DFT results

[PBE] ScInN2 in R-3m, (11-20) surface, 8.2 Å film: average nearest-neighbor distance ⟨dNN⟩ = 2.189 angstrom, film thickness (nucleus to nucleus) = 6.553 angstrom, minimum nearest-neighbour distance = 2.081 angstrom
[PBE] YScN2 in P4/mmm, (110) surface, 16.5 Å film: CBM depth below vacuum = 3.14 eV
[PBE] RhPt₂ in No. 164, Au(Rh), in-plane biaxial strain of +1.5%, (0001) orientation (pseudocubic {111}), 1-in-9 substitution: substitutional energy = 0.45 eV
[r2SCAN+SOC] IrPtSi2 in P21/m, (001) surface, 18.1 Å film: density of states within about 0.2 eV of the Fermi energy = 0.211 states/eV per atom